When Cs2Al2O3F2 (C2/m) is calculated with r²SCAN, the fluorine 2p occupation number per atom is 5.7 and the normalized first moment of the occupied F 2p projected density of states about the VBM is -3.69 eV.
We ran r2SCAN+U on CsMg4Mn6O15 (No. 229) and found that its cesium 5p occupation number per atom is 5.9, its centre of gravity of the occupied Cs 5p states with respect to the Fermi energy is -7.65 eV, its manganese 3d occupation number per atom is 4.9, its centre of gravity of the occupied Mn 3d states with respect to the Fermi energy is -4.76 eV, its oxygen 2p occupation number per atom is 5.1 and its centre of gravity of the occupied O 2p states with respect to the Fermi energy is -4.12 eV.
When CuPd4Se8 (No. 216) is calculated with r²SCAN, the copper 3d occupation number per atom is 9.7, the centre of gravity of the occupied Cu 3d states with respect to the Fermi energy is -2.70 eV, the palladium 4d occupation number per atom is 8.7, the centre of gravity of the occupied Pd 4d states with respect to the Fermi energy is -4.22 eV, the selenium 4p occupation number per atom is 4.4 and the centre of gravity of the occupied Se 4p states with respect to the Fermi energy is -3.58 eV.
When K2Pb2TeSe2 (No. 12) is calculated with r2SCAN+rVV10, the potassium 3p occupation number per atom is 6.0, the normalized first moment of the occupied K 3p projected density of states about the VBM is -14.13 eV, the lead 6s occupation number per atom is 1.9, the normalized first moment of the occupied Pb 6s projected density of states about the VBM is -7.68 eV, the lead 6p occupation number per atom is 1.7 and the tellurium 5s occupation number per atom is 1.8.
When Ca3PdPt (No. 14) is calculated with r²SCAN, the palladium 4d occupation number per atom is 9.7, the centre of gravity of the occupied Pd 4d states with respect to the Fermi energy is -2.74 eV, the platinum 5d occupation number per atom is 9.5 and the centre of gravity of the occupied Pt 5d states with respect to the Fermi energy is -2.93 eV.
We ran r²SCAN on laurionite (Pb(OH)Cl) and found that its lead 6s occupation number per atom is 1.9, its normalized first moment of the occupied Pb 6s projected density of states about the VBM is -5.51 eV, its lead 6p occupation number per atom is 1.0, its normalized first moment of the occupied Pb 6p projected density of states about the VBM is -2.60 eV, its oxygen 2p occupation number per atom is 4.9 and its normalized first moment of the occupied O 2p projected density of states about the VBM is -3.26 eV.
We ran r²SCAN on Mg5Ag4Bi (No. 123) and found that its silver 4d occupation number per atom is 9.9, its centre of gravity of the occupied Ag 4d states with respect to the Fermi energy is -5.44 eV, its bismuth 6s occupation number per atom is 1.9, its centre of gravity of the occupied Bi 6s states with respect to the Fermi energy is -11.17 eV, its bismuth 6p occupation number per atom is 3.9 and its centre of gravity of the occupied Bi 6p states with respect to the Fermi energy is -3.17 eV.
When IrS4 (No. 14) is calculated with r2SCAN+rVV10, the iridium 5d occupation number per atom is 7.6, the centre of gravity of the occupied Ir 5d states with respect to the Fermi energy is -3.43 eV, the sulfur 3p occupation number per atom is 4.2 and the centre of gravity of the occupied S 3p states with respect to the Fermi energy is -4.05 eV.